With SevenNet-l3i5 (machine-learned potential), we obtain for barium magnesium copper arsenide (Ba3Mg2Cu2As4) (#164) (remark: without LO-TO splitting) an ω_max(Γ) of 219 cm-1.
Calculations on Au7Cu (Cmmm) with PET-MAD-S 1.6 (machine-learned potential) (remark: doubtful: it relaxed to a cell whose proportions differ from the given one's by over 8%; without LO-TO splitting) yield an ω_max(Γ) of 149 cm-1.
Calculations on Sn3N4 (Pnma) with PBEsol (remark: without LO-TO splitting) yield an ω_max(Γ) of 717 cm-1.
With PBEsol, we obtain for TiNbAl6 intermetallic (#65) (remark: without LO-TO splitting) an ω_max(Γ) of 380 cm-1.
With PBEsol, we obtain for Ag2PdF3Br (Amm2) (remark: without LO-TO splitting) an ω_max(Γ) of 505 cm-1.
Calculations on B2In3N4P (I-4m2) with PBEsol (remark: without LO-TO splitting) yield an ω_max(Γ) of 802 cm-1.
Calculations on Ga5N3PAs (#44) with PET-MAD-S 1.6 (machine-learned potential) (remark: without LO-TO splitting) yield an ω_max(Γ) of 586 cm-1.
Calculations on Ag7Pb intermetallic (#225) with vdW-DF-C09 (remark: without LO-TO splitting) yield an ω_max(Γ) of 178 cm-1.
With SevenNet-l3i5 (machine-learned potential), we obtain for calcium thallium oxide (Ca6Tl2O) (#225) (remark: without LO-TO splitting) an ω_max(Γ) of 232 cm-1.
With PBEsol, we obtain for Cd3ZnSe4 (P-43m) (on the lattice of Cd3ZnS4) (remark: without LO-TO splitting) an ω_max(Γ) of 259 cm-1.
Calculations on Cd2GeO4 (Pbam) with PBEsol (remark: without LO-TO splitting) yield an ω_max(Γ) of 635 cm-1.
With EAM (force field), we obtain for Co2Ag2Cu3 intermetallic (#107) (remark: without LO-TO splitting) an ω_max(Γ) of 257 cm-1.
Calculations on calcium indium oxide (Ca3In2O6) (#139) with vdW-DF3-opt1 (remark: without LO-TO splitting) yield an ω_max(Γ) of 679 cm-1.
Calculations on NbRuFeIn intermetallic (#216) with AM05 (remark: without LO-TO splitting) yield an ω_max(Γ) of 234 cm-1.
Calculations on MgTaCo6 (P4/mmm) with EAM (force field) (remark: without LO-TO splitting) yield an ω_max(Γ) of 421 cm-1.
With optB88-vdW, we obtain for tin platinum sulfide (SnPtS4) (#10) (remark: without LO-TO splitting) an ω_max(Γ) of 323 cm-1.
Calculations on strontium tin oxide (Sr6SnO8) (#225) with SevenNet-0 (machine-learned potential) (remark: without LO-TO splitting) yield an ω_max(Γ) of 471 cm-1.
Calculations on AmP (Fm-3m) with HSE06 (remark: doubtful; without LO-TO splitting) yield an ω_max(Γ) of 188 cm-1.
With PET-OMAD-S (machine-learned potential), we obtain for LuIrAl (P-62m) (-3.6% biaxial strain in the (0001) plane) (remark: without LO-TO splitting) an ω_max(Γ) of 405 cm-1.
With MACE-MPA-0 (machine-learned potential), we obtain for Sr6AgIn (I4/mmm) (remark: without LO-TO splitting) an ω_max(Γ) of 110 cm-1.
Calculations on Ti4ReSe8 (C2/m) with PET-OMat-S (machine-learned potential) (remark: without LO-TO splitting) yield an ω_max(Γ) of 304 cm-1.
With SevenNet-0 (machine-learned potential), we obtain for Cd2ZnSe2Te (#119) (remark: without LO-TO splitting) an ω_max(Γ) of 181 cm-1.
Calculations on Y2Ga3 intermetallic (#63) with PBEsol (remark: without LO-TO splitting) yield an ω_max(Γ) of 282 cm-1.
Calculations on CaIn2Se4 (P-42m) with HSE06 (remark: without LO-TO splitting) yield an ω_max(Γ) of 226 cm-1.